First-principles data

crystal & symmetry & case & theory & remark & result \\
\hline
Hg4MgSe2Te3 & Imm2 & - & PET-OMat-S (machine-learned potential) & - & arithmetic mean of the Voigt and Reuss shear moduli 13.85 GPa; Young's modulus E in the Hill approximation 36.84 GPa; Poisson's ratio from the Hill-averaged bulk and shear moduli 0.330; polycrystalline longitudinal sound velocity 2.846 km/s; speed of sound (shear waves, polycrystal) 1.434 km/s; Debye characteristic temperature from elastic data 148.2 K \\
rhombohedral sodium indate & R-3m & - & DFT-PBEsol & without LO-TO splitting & ω_max(Γ) 474 1/cm \\
orthorhombic MnCoPtNi & Pmmm & +0.75% (001) biaxial strain & PBEsol+DMFT & - & largest paramagnetic-state d-shell local moment at long times 3.715 μ_B; maximum equal-time d-shell moment 3.851 μ_B \\
Cu & Fm-3m & +1% uniaxial strain along [001] & r²SCAN+D3(BJ)-ATM & - & ρ0λ within the basal plane 6.534 10⁻¹⁶ Ω m²; c-axis resistivity–mean free path product 6.510 10⁻¹⁶ Ω m²; strain energy per atom 0.220 meV atom⁻¹; uniaxial stress σ (positive in tension) 0.715 GPa \\